DFT results

With ωB97M-V//r2SCAN+rVV10 with a CCSD(T) cluster correction, we obtain for the reaction O-Si(nPr)(OMe)2* + H2O → O-Si(nPr)(OH)(OMe)* + MeOH (co-reactant's ligand exchange; following O-H* + Si(nPr)(OMe)3 → O-Si(nPr)(OMe)2* + MeOH; the grafted Si is bonded to one O of the surface) on amorphous SiO2 surface with an OH density of 4.1 nm⁻² (slab model with a 1.45 nm² lateral cell) (remark: not checked against measurements; one patch of a glass that a learned potential made) an E_ads of the unreacted molecule (negative = bound) of -0.33 eV, an energy of reaction between isolated reactants and isolated products of 0.18 eV, a reaction energy to the adsorbed product state, referenced to the separated reactants, before desorption of -0.14 eV and a desorption energy E_des (gaseous product) of 0.32 eV. Calculations on the etch step (*Si)2(*SiF)SiF + ClF(g) → (*Si)(*SiF)SiF2 + *SiCl (ClF breaking the Si-Si back bond) on Si(100)-2×1 with the dangling bond of every dimer atom saturated by one F (simulation box with 1.18 nm² in-plane area) with HSE06-D3(BJ)//r2SCAN+rVV10 with a ωB97M-V cluster correction (remark: not checked against measurements) yield an adsorption energy ΔE_ads of the unreacted species (more negative = more strongly bound) of -0.25 eV and a ΔE (separated reactants → product) of -3.98 eV. With r2SCAN+rVV10, we obtain for the etch step (*N)2(*NH)Si(CF3) + H2O(g) → (*N)2Si(CF3)(OH) + *NH2 (H2O breaking the Si-N back bond (to *NH)) on β-Si3N4(0001) with surface densities of 6.0 NH2/nm² and 6.0 NH/nm² (periodic surface cell, 1.50 nm² in area) (remark: not checked against measurements) an adsorption energy E_ads prior to reaction, with negative values for exothermic adsorption of -0.52 eV and a ΔE_rxn (separated reactants → product) of 1.70 eV. With ωB97M-V//r2SCAN+rVV10, we obtain for the reaction O-H* + MoO2Cl2 → O-MoO2Cl* + HCl (first ligand exchange) on hydroxylated m-HfO2(001), OH_br density = 7.6 nm⁻² (br = bridging) (slab model with a 1.06 nm² lateral cell) (remark: not checked against measurements) an E_ads of the unreacted molecule (negative = bound) of -2.11 eV, an energy of reaction between isolated reactants and isolated products of -1.54 eV, a reaction energy to the adsorbed product state, referenced to the separated reactants, before desorption of -1.85 eV and a desorption energy E_des (gaseous product) of 0.31 eV.